DFT results

As on Ga's site with added H near the interface of Al2O3 on cation-terminated In0.5Ga0.5As(001) (0.6 Å into the In0.5Ga0.5As from interface 1, its upper cation-terminated (001) face against Al2O3) was studied in HSE06 hybrid DFT (remark: one site in one model; the passivant doesn't stay bonded at the defect; includes a wider rearrangement of the stack; not checked against measurements), where its H passivation (binding) energy vs. interstitial H at 7.3 Å depth in In0.5Ga0.5As, EF − E_VBM = 0 in In0.5Ga0.5As, positive if bound equals 0.56 eV, its H trapping energy relative to the H interstitial 7.3 Å into In0.5Ga0.5As (positive = bound), EF at the gap center of In0.5Ga0.5As equals 1.08 eV and its binding energy (positive if bound) relative to interstitial H 7.3 Å into the In0.5Ga0.5As, Fermi level at the CBM of In0.5Ga0.5As equals 1.33 eV.